First-principles data

RhBi2 (space group P21/c), (010) surface, 3.4 Å film by HSE06 -> density of states within about 0.2 eV of the Fermi level 0.631 states/eV per atom
Ag2 Au1 Mg3, thin (101)-oriented layer, approximately 9 Å thick, {310} in cubic notation, with lithium replacing the outermost silver by HSE06 -> density of states within about 0.2 eV of the Fermi level 0.357 states/eV per atom
Sc2BiSe (space group R3m) by PBEsol -> density of states within about 0.2 eV of the Fermi level 0.708 states/eV per atom, mean Fermi velocity 3.224 10⁵ m/s
Ti3Zn2N (space group P4132), (001) surface, 6.8 Å film by HSE06 -> density of states within about 0.2 eV of the Fermi level 0.567 states/eV per atom
Ag1 Hf2 Zn2(100) (space group P4/mbm, No. 127), 10.0 Å thick by PBEsol -> density of states within about 0.2 eV of the Fermi level 0.850 states/eV per atom
Au3 Ca2 Sr1(101) (space group P4/mmm, No. 123), 13.8 Å thick by MS-B86bl -> density of states within about 0.2 eV of the Fermi level 0.653 states/eV per atom
Ag3 Sn1(0001) (space group P6$_{3}$/mmc, No. 194), 4.7 Å thick by WC (remark: doubtful: the k-mesh, or the interpolation on it, may be too coarse) -> density of states within about 0.2 eV of the Fermi level 0.453 states/eV per atom
Ba2 Ni1 Rh1 (space group R3m, No. 160) by BEEF-vdW -> density of states within about 0.2 eV of the Fermi level 0.462 states/eV per atom, mean Fermi velocity 2.977 10⁵ m/s, spin polarisation near the Fermi level 28.94 %, largest spin moment on one atom 0.049 μB
Hg2 O1 Rb4 (space group C2/m, No. 12) by r2SCAN+D3(BJ)-ATM -> density of states within about 0.2 eV of the Fermi level 0.339 states/eV per atom
CaNiGa2 (space group Cmcm), (110) surface, 7.4 Å film by SG4 (remark: doubtful) -> density of states within about 0.2 eV of the Fermi level 0.424 states/eV per atom
Pt8Ag (space group P-31m), (10-10) surface, 8.3 Å film by rVV10 -> density of states within about 0.2 eV of the Fermi level 1.751 states/eV per atom
Co4 Cu1 Ti5(110) (space group P4/mmm, No. 123), 8.3 Å thick by r²SCAN (remark: doubtful) -> density of states within about 0.2 eV of the Fermi level 0.648 states/eV per atom, spin polarisation near the Fermi level 17.91 %, largest spin moment on one atom 1.442 μB
Al1 B1 Ta1(100) (space group Cmcm, No. 63), 6.6 Å thick by r²SCAN -> density of states within about 0.2 eV of the Fermi level 0.561 states/eV per atom
TiPd (space group P4/mmm), (110) surface, 21.7 Å film by WC -> density of states within about 0.2 eV of the Fermi level 1.328 states/eV per atom
IrO2 (space group P42/mnm), (101) surface, 5.2 Å film by PBEsol -> density of states within about 0.2 eV of the Fermi level 0.711 states/eV per atom
Ba1 In3 Zn1(100) (space group I4mm, No. 107), 4.7 Å thick by HSE06 -> density of states within about 0.2 eV of the Fermi level 0.456 states/eV per atom
RhPdAs (space group P4/nmm), (100) surface, 9.6 Å film by HSE06 -> density of states within about 0.2 eV of the Fermi level 0.312 states/eV per atom
Ag4 Au1 (space group I4/m, No. 87) by HSE06 -> density of states within about 0.2 eV of the Fermi level 0.226 states/eV per atom
Co1 O6 Pt2, thin (10$\bar{1}$0)-oriented layer, around 13 Å in thickness, indices relative to the ordered structure's axes, outermost O exchanged for S by r²SCAN -> density of states within about 0.2 eV of the Fermi level 0.288 states/eV per atom, spin polarisation near the Fermi level -91.08 %, largest spin moment on one atom 2.868 μB
Al7 La6(10$\bar{1}$1) (space group R$\bar{3}$m, No. 166), 14.9 Å thick by BLYP -> density of states within about 0.2 eV of the Fermi level 0.891 states/eV per atom
Au5 Ga1 Sr1(100) (space group I$\bar{4}$m2, No. 119), 3.6 Å thick by LDA (remark: doubtful) -> density of states within about 0.2 eV of the Fermi level 0.308 states/eV per atom
C1 N2 Sc6(100) (space group C2/m, No. 12), 20.6 Å thick by LDA -> density of states within about 0.2 eV of the Fermi level 0.725 states/eV per atom
P1 Pd1 Sr1(100) (space group I4$_{1}$md, No. 109), 10.5 Å thick by MS1 -> density of states within about 0.2 eV of the Fermi level 0.519 states/eV per atom
Co1 Cu3 In6 (space group P3m1, No. 156) by r2SCAN+rVV10 -> density of states within about 0.2 eV of the Fermi level 0.308 states/eV per atom
ordered Ta$_{0.5}$Nb$_{0.5}$C(001) (space group I4$_{1}$/amd, No. 141), 11.1 Å thick by vdW-DF -> density of states within about 0.2 eV of the Fermi level 0.360 states/eV per atom
La2Zn2In (space group P4/mbm), (100) surface, 14.4 Å film by PBEsol -> density of states within about 0.2 eV of the Fermi level 0.843 states/eV per atom
Ge1 Hf1 Ta1(100) (space group P4/nmm, No. 129), 9.5 Å thick by rev-vdW-DF2 -> density of states within about 0.2 eV of the Fermi level 0.806 states/eV per atom
Al1 In1 Pt4 Y2(10$\bar{1}$0) (space group P$\bar{3}$m1, No. 164), 11.5 Å thick by OFR2 -> density of states within about 0.2 eV of the Fermi level 0.518 states/eV per atom
Au2 Ga2 Y1(100) (space group P4/nmm, No. 129), 6.4 Å thick by HISS -> density of states within about 0.2 eV of the Fermi level 0.497 states/eV per atom
Mo4 Nb1 W2(110) (space group Fmmm, No. 69), 6.4 Å thick by HSE06 -> density of states within about 0.2 eV of the Fermi level 0.644 states/eV per atom
Li2ZnSi (space group P63/mmc), (0001) surface, 16.3 Å film by r²SCAN -> density of states within about 0.2 eV of the Fermi level 0.083 states/eV per atom
Co3PtNi3 (space group P63/m), (0001) surface, 8.2 Å film by HSE06 -> density of states within about 0.2 eV of the Fermi level 0.238 states/eV per atom, spin polarisation near the Fermi level 1.67 %, largest spin moment on one atom 2.347 μB